Calculated properties

With PBE+D3(BJ), we obtain for Cd3ZnSe4 (P3m1) (-1.5% biaxial strain in the (0001) plane) a m_h* (harmonic average over directions) of 0.202 mₑ.

With r2SCAN, we obtain for Ge3TiO8 (P2/m) (at the lattice parameters of Ge3HfO8) a m_h* (harmonic average over directions) of 1.503 mₑ.

With r2SCAN, we obtain for AgAlS2 (silver aluminum sulfide) (P3m1) (uniaxially strained by +2% along [1-100]) (remark: doubtful) a m_h* (harmonic average over directions) of 0.805 mₑ.

With rSCAN, we obtain for CsRbPdIBr5 (Imm2) (remark: doubtful) a m_h* (harmonic average over directions) of 0.971 mₑ.

With MS2, we obtain for LaScTaNbO8 (P2) (remark: doubtful) a m_h* (harmonic average over directions) of 2.164 mₑ.

Calculations on SnGeHfSiO8 (Imm2) with PBEsol yield a m_h* (harmonic average over directions) of 1.558 mₑ, a Hill shear modulus of 115.9 GPa, a Young's modulus (Voigt–Reuss–Hill average) of 297.8 GPa, a Poisson's ratio (Voigt–Reuss–Hill average) of 0.285 and an aggregate compressional wave velocity V_P of 7.446 km s⁻¹.

With PBEsol, we obtain for BaCaHfZrO6 (I-4) (biaxially strained by +1% in the (100) plane) a m_h* (harmonic average over directions) of 1.261 mₑ, an E_strained − E_unstrained of 2.627 meV atom⁻¹ and a mean in-plane normal stress in the tension-positive convention of 3.237 GPa.

With PBEsol, we obtain for Zr2N2O (I4/mmm) (remark: doubtful) a m_h* (harmonic average over directions) of 0.656 mₑ.

With PBEsol, we obtain for Re2O4Cl5 (P1) (biaxially strained by +0.75% in the (001) plane) (remark: doubtful) a m_h* (harmonic average over directions) of 5.479 mₑ.

Calculations on Pb4CdSeTe4 (R3m) with revTPSS yield a m_h* (harmonic average over directions) of 0.253 mₑ.

Calculations on PbGeSSe (Pmc21) (biaxially strained by -0.5% in the (010) plane) with PBEsol (remark: doubtful) yield a m_h* (harmonic average over directions) of 0.457 mₑ.

With LDA, we obtain for LiCaP (P-62m) a m_h* (harmonic average over directions) of 0.304 mₑ.

With PBE, we obtain for Cu2ScAlO4 (C2/m) (+1% strain along the [010] axis, no transverse cell relaxation) (remark: doubtful) a m_h* (harmonic average over directions) of 5.990 mₑ.

Calculations on Zn2SO (Cm) with GLLB-SC (remark: doubtful) yield a m_h* (harmonic average over directions) of 0.633 mₑ.

With GLLB-SC, we obtain for Cs2HfS3 (P21/m) (uniaxially strained by -2.25% along [001]) (remark: doubtful) a m_h* (harmonic average over directions) of 0.965 mₑ.

With rev-vdW-DF2, we obtain for GaAl2As3 (Imm2) (biaxially strained by +3% in the (001) plane) a m_h* (harmonic average over directions) of 0.154 mₑ.

With PBE+D3(BJ), we obtain for CdSn3O4 (P4mm) (remark: doubtful) a m_h* (harmonic average over directions) of 0.929 mₑ.

Calculations on BaSnZr2O6 (Pmm2) (biaxially strained by +1% in the (001) plane) with PBEsol (remark: doubtful) yield a m_h* (harmonic average over directions) of 2.206 mₑ.

Calculations on ZnHgS2 (P-4m2) with PBEsol yield a m_h* (harmonic average over directions) of 0.152 mₑ, a Hill shear modulus of 22.83 GPa, a Young's modulus (Voigt–Reuss–Hill average) of 61.78 GPa, an elastic tensor component C11 of 105.9 GPa and an elastic tensor component C12 of 40.06 GPa.

Calculations on In2GaP3 (Cm) (Cm order) with r2SCAN yield a m_h* (harmonic average over directions) of 0.213 mₑ.

Calculations on thortveitite (Sc2Si2O7) (C2/m) (+2% biaxial strain in the (001) plane, other dimensions held) with PBEsol (remark: doubtful) yield a m_h* (harmonic average over directions) of 2.056 mₑ.

With r2SCAN, we obtain for K2Li8TaNbO10 (P1) (biaxially strained by +1.6% in the (010) plane) a m_h* (harmonic average over directions) of 2.391 mₑ.

Calculations on MoSTe (R3m) (at 1 GPa) with TASK yield a m_h* (harmonic average over directions) of 0.728 mₑ.

Calculations on InLi3H8N4 (I-4) with vdW-DF-C09 yield a m_h* (harmonic average over directions) of 2.388 mₑ.

Calculations on ScGaAlN3 (I4mm) (under biaxial strain of -3% in the (001) plane, other dimensions fixed) with MS2 yield a m_h* (harmonic average over directions) of 0.341 mₑ, an E_strained − E_unstrained of 34.47 meV atom⁻¹ and a mean in-plane normal stress in the tension-positive convention of -19.43 GPa.

With PBE, we obtain for Sc2In2AlN5 (C2/m) (uniaxially strained by -0.75% along [010]) (remark: doubtful) a m_h* (harmonic average over directions) of 0.624 mₑ.

Calculations on Cs3RbPt2Cl12 (P-4m2) (shear strain of +2.25% between the [001] and [100] directions) with PBE (remark: doubtful) yield a m_h* (harmonic average over directions) of 3.639 mₑ.

Calculations on Mg4TiSiO8 (P3m1) with PBEsol yield a m_h* (harmonic average over directions) of 2.875 mₑ.

Calculations on SrBaTi2O6 (P4/mmm) with PBEsol+U (remark: doubtful) yield a m_h* (harmonic average over directions) of 1.119 mₑ.

Calculations on CaSrTi2O6 (P4/mmm) (at the lattice parameters of CaSrHf2O6) with mBJ (remark: doubtful) yield a m_h* (harmonic average over directions) of 1.642 mₑ.

Calculations on GeBr4 (P-43m) (+1.5% biaxial strain in the (001) plane) with rev-vdW-DF2 (remark: doubtful) yield a m_h* (harmonic average over directions) of 2.472 mₑ.

With SCAN, we obtain for MgPbZn2Te4 (P-4m2) a m_h* (harmonic average over directions) of 0.672 mₑ.